Crystal, Symmetry, Method, Electronic band gap at the r2SCAN level without SOC [eV], experiment
Bi3TiNbO9, I4mm, r2SCAN, 2.14, Bi3TiNbO9 (Cmc21): band gap 3.1 eV
CdI₄Pb, C2/m, r2SCAN, 2.40, -
AlLuO₃, R-3c, r2SCAN, 6.04, -
C₁₃H₁₂ClNO, P2₁, r2SCAN, 2.16, -
AgBaSbSe₃, C2/c, r2SCAN, 1.30, -
BCsO₈P₂Zn, P-1, r2SCAN, 5.78, -
F₆H₂Mg, C2/c, r2SCAN, 4.53, -
Ba₆N₂Te₃, R-3c, r2SCAN, 1.88, -
Na₃Rh₃S₈Ti, R-3m, r2SCAN, 0.73, -
Sr2AcPaP4, P2/m, r2SCAN, 0.55, -
F₆MgNi, R-3m, r2SCAN, 2.37, -
Na3Sr2TaO6, C2/m, r2SCAN, 4.36, -
C₁₄H₁₂BrClN₂O₄, P2₁, r2SCAN, 3.05, -
ordered LaSe₁.₇₅S₀.₂₅, P1, r2SCAN, 0.36, -
Rb2Th(BO3)2, R-3m, r2SCAN, 4.67, -
As₂Fr₂In₂O, C2/m, r2SCAN, 1.21, -